Calculated properties

With r2SCAN, we obtain for YMgSn in I4/mmm a nearest neighbours (Mg–Sn) of 3.08 Å and a nearest neighbours (Y–Sn) of 3.15 Å.

Calculations on ZnTiAs₂O₆ in Pm with r2SCAN yield a nearest neighbours (As–O) of 1.76 Å, a nearest neighbours (Ti–O) of 1.85 Å and a nearest neighbours (Zn–O) of 1.94 Å.

Calculations on intermetallic Sr₃Ni₂ in Cmmm with r2SCAN yield a nearest neighbours (Ni–Ni) of 2.30 Å and a nearest neighbours (Sr–Ni) of 3.00 Å.

With r2SCAN, we obtain for intermetallic CaZn₂Al in Cmcm a nearest neighbours (Zn–Zn) of 2.53 Å, a nearest neighbours (Zn–Al) of 2.70 Å and a nearest neighbours (Ca–Zn) of 3.05 Å.

With r2SCAN, we obtain for HoErO₂S in P3m1 a nearest neighbours (Er–O) of 2.24 Å, a nearest neighbours (Ho–O) of 2.24 Å and a nearest neighbours (Er–S) of 2.85 Å.

With r2SCAN+U, we obtain for rubidium cobalt oxide (Rb₄CoO₄) in P4₂/nmc a nearest neighbours (Co–O) of 1.82 Å and a nearest neighbours (Rb–O) of 2.89 Å.

Calculations on RbKIn2Te4 in I422 with r2SCAN+rVV10 yield a nearest neighbours (In–Te) of 2.83 Å and a nearest neighbours (Rb–K) of 3.68 Å.

With r2SCAN+rVV10, we obtain for K₂Sc₂Sb₂S in I4/mmm a nearest neighbours (Sc–S) of 2.45 Å, a nearest neighbours (Sc–Sb) of 3.11 Å and a nearest neighbours (K–S) of 3.17 Å.

Calculations on Na₂TiSb₂S₆ in C2/m with r2SCAN yield a nearest neighbours (Ti–S) of 2.44 Å, a nearest neighbours (Sb–S) of 2.66 Å and a nearest neighbours (Na–S) of 2.86 Å.

Calculations on Y5AlBi2 in Pbam with r2SCAN+rVV10 yield a nearest neighbours (Y–Al) of 2.89 Å and a nearest neighbours (Y–Bi) of 3.21 Å.

With r2SCAN, we obtain for Ca2MgNi4Sb3 in P-4m2 a nearest neighbours (Ni–Sb) of 2.46 Å, a nearest neighbours (Mg–Ni) of 2.55 Å and a nearest neighbours (Ca–Sb) of 3.24 Å.

Calculations on calcium palladium phosphide (CaPd₅P) in P4/mmm with r2SCAN yield a nearest neighbours (Pd–P) of 2.42 Å and a nearest neighbours (Ca–Pd) of 2.81 Å.

With r2SCAN, we obtain for lead cerium fluoride (PbCeF₆) in P2/c a nearest neighbours (Ce–F) of 2.19 Å and a nearest neighbours (Pb–F) of 2.38 Å.

With r2SCAN, we obtain for intermetallic Ca₆ZnIn₃ in P2₁/m a nearest neighbours (Ca–Zn) of 3.07 Å, a nearest neighbours (Ca–In) of 3.19 Å and a nearest neighbours (In–In) of 3.29 Å.

With r2SCAN, we obtain for intermetallic Sc₃AgAu₂ in P4/mmm a nearest neighbours (Sc–Au) of 2.92 Å and a nearest neighbours (Sc–Ag) of 2.96 Å.

With r2SCAN, we obtain for chromium nickel germanide (CrNi₁₄Ge) in P4/mmm a nearest neighbours (Ni–Ni) of 2.46 Å, a nearest neighbours (Cr–Ni) of 2.48 Å and a nearest neighbours (Ni–Ge) of 2.48 Å.

Calculations on chromium nickel antimonide (CrNi₁₅Sb₄) in P4/mmm with r2SCAN yield a nearest neighbours (Cr–Ni) of 2.50 Å, a nearest neighbours (Ni–Ni) of 2.50 Å and a nearest neighbours (Ni–Sb) of 2.58 Å.

With r2SCAN, we obtain for lutetium yttrium sulfide (LuY₃S₄) in C2/m a nearest neighbours (Lu–S) of 2.69 Å and a nearest neighbours (Y–S) of 2.75 Å.

Calculations on titanium palladium antimonide (Ti₂PdSb) in P4/mmm with r2SCAN yield a nearest neighbours (Pd–Sb) of 2.86 Å and a nearest neighbours (Ti–Ti) of 2.86 Å.

Calculations on nickel manganese telluride (NiMnTe₂) in P2₁/c with r2SCAN+rVV10 yield a nearest neighbours (Ni–Te) of 2.50 Å and a nearest neighbours (Ni–Mn) of 2.64 Å.

With r2SCAN, we obtain for Ce₂Ni₄GeSi₃ in P4̄m2 a nearest neighbours (Ni–Si) of 2.34 Å, a nearest neighbours (Ni–Ge) of 2.35 Å and a nearest neighbours (Ce–Si) of 3.08 Å.

With r2SCAN, we obtain for intermetallic La₂Ni₂Ag₃ in C2/m a nearest neighbours (Ni–Ni) of 2.39 Å, a nearest neighbours (Ni–Ag) of 2.68 Å and a nearest neighbours (La–Ni) of 2.90 Å.

With r2SCAN+U+rVV10, we obtain for rubidium copper iron chloride (RbCuFe₂Cl₈) in C2/m a nearest neighbours (Fe–Cl) of 2.21 Å, a nearest neighbours (Cu–Cl) of 2.37 Å and a nearest neighbours (Rb–Cl) of 3.29 Å.

With r2SCAN+rVV10, we obtain for potassium uranium sulfide (K₇US₆) in R3 a nearest neighbours (U–S) of 2.66 Å and a nearest neighbours (K–S) of 3.02 Å.

Calculations on mercury aluminum chloride (HgAl₂Cl₈) in C2/c with r2SCAN+rVV10 yield a nearest neighbours (Al–Cl) of 2.10 Å and a nearest neighbours (Hg–Cl) of 2.65 Å.

With r2SCAN+rVV10, we obtain for C₇H₃NO₅W in P2₁/c a nearest neighbours (C–H) of 1.09 Å, a nearest neighbours (C–O) of 1.14 Å, a nearest neighbours (C–N) of 1.15 Å and a nearest neighbours (W–C) of 1.98 Å.

Calculations on cadmium manganese tin sulfide (CdMnSnS₄) in Imma with r2SCAN yield a nearest neighbours (Cd–S) of 2.49 Å, a nearest neighbours (Sn–S) of 2.53 Å and a nearest neighbours (Mn–S) of 2.56 Å.

Calculations on intermetallic Ni₃Ir in R3̄m with r2SCAN yield a nearest neighbours (Ni–Ni) of 2.46 Å and a nearest neighbours (Ir–Ir) of 2.59 Å.

Calculations on intermetallic Ca₅PtGa₂ in I4/mcm with r2SCAN yield a nearest neighbours (Ga–Ga) of 2.45 Å, a nearest neighbours (Ca–Ga) of 3.02 Å and a nearest neighbours (Ca–Pt) of 3.16 Å.

Calculations on YC₂ (yttrium dicarbide) in C2/m with r2SCAN yield a nearest neighbours (C–C) of 1.32 Å and a nearest neighbours (Y–C) of 2.36 Å.

Calculations on PbCeI6 in C2/c with r2SCAN+rVV10 yield a nearest neighbours (Ce–I) of 3.02 Å and a nearest neighbours (Pb–I) of 3.19 Å.

Calculations on gold silicide (Au₅Si) in P1 with r2SCAN yield a nearest neighbours (Au–Si) of 2.41 Å.